Simulation summary

Compound; Space group; Case; Theory; Remark; Result
SbCl2⁺ + H + 2e⁻ channel in electron ionization of gaseous SbHCl2; -; -; ωB97M-V//ωB97X-D3(BJ); not checked against measurements; thermochemical threshold Eth(0 K) 10.90 eV
SrPd2Ge2; I4/mmm; r2SCAN structure; r²SCAN + spin-orbit coupling; -; "ρ₀λ product along a (constant mean free path approximation) 10.8 ×10⁻¹⁶ Ω m²; ρλ along the c axis at constant λ 12.5 ×10⁻¹⁶ Ω m²; ρλ (constant λ, from direction-averaged σ) 11.3 ×10⁻¹⁶ Ω m²"
neutral Br atom interacting with a neutral Xe atom in vacuum; -; lowest electronic state found, relative to the separate atoms; scalar-relativistic ωB97M-V; not checked against measurements; "interatomic potential at 1.3 Å 80.05 eV; interatomic potential at 1.4 Å 55.87 eV; interatomic potential at 1.5 Å 39.12 eV; interatomic potential at 1.6 Å 27.59 eV; interatomic potential at 1.8 Å 13.95 eV; interatomic potential at 2 Å 6.946 eV"
octafluorocyclobutane adsorbed on W(110), with half a layer of O in threefold hollows (2×1); -; coverage 0.88 per nm², intact; rev-vdW-DF2; not checked against measurements; adsorption energy E_ads (negative = exothermic) -0.32 eV
OH-terminated anatase TiO2(001) (4.7 terminal OH nm⁻²); -; "surface O atom (bonded to Ti, and to Hf of the adsorbate; accepting an H bond from O; 0.2 Å above the adsorbate-free surface's top heavy atom) beside reacted HfCp(NMe2)3 (turned into C11H24HfN3 (with H from the slab, on O)), coverage 0.78 per nm²"; PBEsol ΔSCF on r²SCAN+rVV10 geometries; "its lab check passed, but had no case like this; the real surface's full reconstruction is left out; other products may be lower"; "O 1s binding energy (referenced to the vacuum level of the adsorbate-free surface, calibrated to one measured line) 535.32 eV; XPS chemical shift of O 1s from the substrate component -0.37 eV"
single Cu adatom on Mo(110) with Pb in a quarter of its top layer; -; -; r²SCAN+rVV10; the added element's arrangement is assumed; "shortest distance to an Mo atom at the transition state of the lowest-barrier hop 2.37 angstrom; transition-state height above the clean surface's topmost atom, for the lowest-barrier hop 1.51 angstrom; Bader charge at the transition state for the most favourable hop -0.11 e; abs(ms) of the adatom from Hirshfeld partitioning, saddle point of the lowest-barrier hop 0.00 Bohr magnetons"
O vacancy near the HfO2/SiO2/Si0.75Ge0.25(001) interface (Si0.75Ge0.25 strained to Si); -; 0.7 Å into the amorphous SiO2 from interface 1, the upper (001) face of Si0.75Ge0.25 against SiO2, total charge 0, reaction: Si-Si + H2 → Si-H + H-Si; r²SCAN+rVV10; "one path at one site in one model; not checked against measurements"; reverse reaction barrier 2.33 eV
Cl⁻-induced Al–O bond scission in the Al2O3 model cluster Al(OH)2(H2O)-OAl(OH)2(H2O) in water; -; 3 further explicit waters, etchant at 1 mol/L, a path on which the metal first binds the new group; r²SCAN-D4/SMD//B3LYP-D4; "this method missed its lab check; the metal has fewer neighbors than in many solids, so may react far more easily than its film; the metal may hold too few waters; ωB97M-V's barriers on metals are below measured ones; forms with a further bridge, which can be much lower, were left out"; "Δ‡G at 25 °C (greatest increase from the reactants or any preceding local minimum) 45.6 kJ/mol; log10 of the per-bond transition state theory rate in s⁻¹ at 25 °C in 1 M etchant 4.8"
Ta; Im-3m; free-standing wire, 0.83 nm across and running along [110],, 14 atoms per repeat, 300 K, current along the wire; RPBE on rescaled r²SCAN geometries; "not checked against measurements; functionals differ widely on its moments"; "ballistic-limit conductance (chemical potential shift Δμ = -0.2 eV) 5.71 G₀; ballistic-limit conductance (chemical potential shift Δμ = -0.1 eV) 5.27 G₀; ballistic-limit conductance (chemical potential shift Δμ = +0.1 eV) 6.11 G₀; ballistic-limit conductance (chemical potential shift Δμ = +0.2 eV) 6.81 G₀"
reaction RhCp(CO)2* → Rh(cyclo[CCHCHCHCH])(CO)2* + H* on Rh(111); -; -; RPBE//rev-vdW-DF2; "this method puts whole depositions too far uphill; a ligand is bound by another atom than usual"; surface reaction energy ΔE, each adsorbate in its own cell -0.12 eV
aqueous Br⁻; -; singlet; ωB97M-V/SMD//B3LYP-D4 with 12 explicit outer waters; -; ⟨Σq_IAO⟩ of the outer waters -0.25 e
gas-phase reaction Ag(dmap) → Ag + dmap; -; dmap: 1-dimethylamino-2-propoxo; a collision-limit estimate on CCSD(T)//PBE0-D3(BJ); not checked against measurements; "log10(k∞,max/s⁻¹) at 200 °C -8.9; log10(k∞,max/s⁻¹) at 300 °C -4.4; log10(k∞,max/s⁻¹) at 400 °C -1.3"
individual Cl atom on an uncovered AlN(10-10) substrate; -; -; transition-state theory on PBEsol with r²SCAN+rVV10's prefactor; the same calculation in r2SCAN+rVV10 missed its lab check on barriers; "hopping rate per path in the second easiest direction at 25 °C 2.2e-13 s⁻¹; hopping rate per path in the second easiest direction at 100 °C 2.8e-08 s⁻¹; hopping rate per path in the second easiest direction at 250 °C 0.018 s⁻¹; hopping rate per path in the second easiest direction at 400 °C 31 s⁻¹"
hydroxylated monoclinic ZrO2 (-111) facet with 4.5 μ-OH groups per nm²; -; "Hf atom (in C7H11HfN; bonded to N and 5 C, and to 2 O of the surface) of the adsorbed product of the step O-H* + O-Hf(C5H5)(NMe2)2* → (O)2Hf(C5H5)(NMe2)* + HNMe2 (earlier: HfCp(NMe2)3 binds at O-H and loses NMe2 as HNMe2), coverage 0.75 per nm²"; r²SCAN+rVV10; the product may have lower forms; "Hf–N bond length 2.12 angstrom; d_min(Hf–C) 2.53 angstrom; largest bonded Hf–C distance 2.55 angstrom; min. Hf-O bond length (to surface) 1.90 angstrom; longest Hf–O bond length to the surface 1.96 angstrom; z − z(top heavy atom of the adsorbate-free surface) 1.1 angstrom"
Si2N2O; Cmc21; C on N's site, charge 0, spin 1/2, about C1 symmetry, nucleus: Si with 1 O at 1.62 Å and 3 N at 1.72 to 1.73 Å, 4.44 Å from the atom with the most spin; HSE06; the isotropic part lacks core polarization; "Fermi-contact hyperfine coupling a for silicon-29 -5.95 MHz; axial component b of the ²⁹Si hyperfine tensor (A∥ = a + 2b) -0.79 MHz"
gaseous CH3C(CH3)C(CH3)CH3; -; 10 Pa in 100 Pa of N2; unimolecular rate theory on CCSD(T)//PBE0-D3(BJ); "the same calculation in ωB97M-V missed its lab check on main-group rates; faster routes may be missing"; "decadic logarithm of the overall unimolecular decomposition rate by single-step reactions, in s⁻¹, at 100 °C -24.6; decadic logarithm of the overall unimolecular decomposition rate by single-step reactions, in s⁻¹, at 200 °C -16.7; decadic logarithm of the overall unimolecular decomposition rate by single-step reactions, in s⁻¹, at 300 °C -11.5; decadic logarithm of the overall unimolecular decomposition rate by single-step reactions, in s⁻¹, at 400 °C -7.8; temperature at which the total single-step unimolecular decomposition rate constant reaches 0.01 s⁻¹ 645 °C"
AlH2(CH2CHCH2)* → AlH(CH2CHCH2)* + H* on Al/Co-terminated CoAl(110); -; -; r²SCAN+rVV10//rev-vdW-DF2; "the same calculation in rev-vdW-DF2 missed its lab check; the slab's lower magnetic state isn't used"; "forward activation barrier from the adsorbed reactant 0.02 eV; transition-state level on the energy profile, with the gas-phase reactant as zero -4.02 eV"
4H-SiC; P63mc; Nb on Si's site, on the 2a site with 4 C neighbours at a mean 1.88 Å, in the growth that favours it most, with chemical potentials relative to the elements of -1.28 eV for Nb and -0.59 eV for Si; r²SCAN with HSE06 band edges; not checked against measurements; "energy of formation for net charge +1 with the electron chemical potential at the VBM 1.70 eV; energy of formation for net charge 0 with the electron chemical potential at the VBM 3.96 eV; energy of formation for net charge -1 with the electron chemical potential at the VBM 6.85 eV; midgap formation energy 3.27 eV"
intermediate of the gas-phase ligand exchange Nb((CH3)3CN)(N(CH3)2)3 + SiH2Cl2 → Nb((CH3)3CN)(N(CH3)2)2Cl + SiH2ClN(CH3)2; -; singlet, with both the old and the new bonds, off the path; ωB97X-D3(BJ); -; "Nb-N bond length (bond that breaks during the reaction) 2.19 angstrom; niobium-nitrogen bond order from Mayer analysis for the bond that the reaction breaks 0.48; Si-Cl bond length (bond that breaks during the reaction) 2.15 angstrom; silicon-chlorine bond order from Mayer analysis for the bond that the reaction breaks 0.84; Nb–Cl distance (bond formed in the reaction) 2.85 angstrom; niobium-chlorine bond order from Mayer analysis for the bond that the reaction forms 0.37"
TaC; Fm-3m; interstitial germanium; optB86b-vdW on r²SCAN geometries; "not checked against measurements; it pushes an atom of C off its site"; impurity formation energy of Ge with μ_Ge = E_bulk(Ge) 8.97 eV
α-quartz SiO2(0001) with a geminal silanol surface concentration of 9.7 × 10¹⁴ cm⁻²; -; "surface O atom (bonded to H and Si, and to B of the adsorbate; donating an H bond to O; 0.1 Å below the adsorbate-free surface's top heavy atom) beside intact adsorbed BF3, coverage 0.70 per nm²"; PBEsol ΔSCF on r²SCAN+rVV10 geometries; its lab check passed, but had no case like this; "O 1s binding energy (referenced to the vacuum level of the adsorbate-free surface, calibrated to one measured line) 539.40 eV; XPS chemical shift of O 1s from the substrate component 1.42 eV"
gas-phase ion-pair process e + S2F10 → SF5⁺ + SF5⁻ + e; -; parent molecule: disulfur decafluoride; r²SCAN-D4//ωB97X-D3(BJ); not checked against measurements; thermochemical threshold Eth(0 K) 7.34 eV
amorphous InGaZnO_x (In/Ga/Zn molar ratio 1/1/2); -; O atom (bonded to 1 In, 1 Ga and 2 Zn at 1.81 to 2.16 Å), defect-free, quenched sample 3; r²SCAN; "such values missed their lab check; a learned potential made the glass"; "¹⁷O quadrupolar coupling constant C_Q -1.63 MHz; η (EFG) 0.32"
the gas-phase dissociative ionization e⁻ + ZnMeBr → ZnBr + CH3⁺ + 2 e⁻; -; -; CCSD(T)//ωB97X-D3(BJ); not checked against measurements; thermochemical threshold Eth(0 K) 13.05 eV